First-principles data

At the r2SCAN+rVV10 level, Rb₂LiInBr₆ [#225] shows a volume of 30.6 Å³ per atom.